Crystal	Symmetry	System	Functional	Remark	Result
BaTiO3	Amm2	Ir substituting for Ti, 25% Ir	r2SCAN-L	-	net spin moment of the cell 1 μB; largest spin moment on one atom 0.539 μB
Ga5Al2Sb7	R3m	neutral Ga-on-Sb antisite (site 1 of 7), 42-atom cell, from the pure elements	PBEsol+D3(BJ)	doubtful: it includes the strain energy of another functional's geometry	formation energy 1.2 eV
SrAuGa2Sn	Imm2	(100) surface, 6.5 Å film	LDA	doubtful: it includes the strain energy of another functional's geometry	surface energy 1.0 J/m²
Sc3Cu2Ga9	No. 12	-	r²SCAN	-	density of states within about 0.4 eV of the Fermi level 0.325 states/eV per atom
Co3PdNi2(1 1 0) surface	No. 123	d_slab = 3.5 Å	HISS	-	calculated band gap 0.0 eV
LaCo	No. 194	-	HISS	-	density of states within about 0.4 eV of the Fermi level 0.470 states/eV per atom; spin polarisation near the Fermi level 6.67 %; largest spin moment on one atom 1.599 μB
Mo3VSe8	No. 187	neutral missing Mo atom (site 2 of 2), 36-atom supercell	rVV10	-	density of states within about 0.4 eV of the Fermi level 0.441 states/eV per atom; spin polarisation near the Fermi level -8.91 %; largest spin moment on one atom 0.897 μB
Nb3VIr4	No. 139	-	PET-OMAD-S (machine-learned potential)	-	transverse speed of sound in a polycrystal 2.573 km/s; elastic Debye temperature 347.8 K
Ni3Ti-type TiPt3	-	W atom occupying a Ti lattice site (site 1 of 2), 1 out of 8	r2SCAN+SOC	-	density of states within about 0.4 eV of the Fermi level 0.555 states/eV per atom
RbKMn2Cl6	No. 65	-	r²SCAN	-	mean distance from Rb to its 8 nearest neighbours 3.420 Å
Sc2Te3 (scandium(III) telluride)	No. 148	-	r²SCAN	-	hole mass (harmonic mean over directions) 0.218 m_e
AgCuGa2Se4	No. 38	-	r²SCAN	-	shear modulus (Hill average) 21.77 GPa; Young's modulus (Hill average) 58.59 GPa; Poisson's ratio (Hill average) 0.345; longitudinal speed of sound in a polycrystal 4.067 km/s; transverse speed of sound in a polycrystal 1.976 km/s; elastic Debye temperature 231.3 K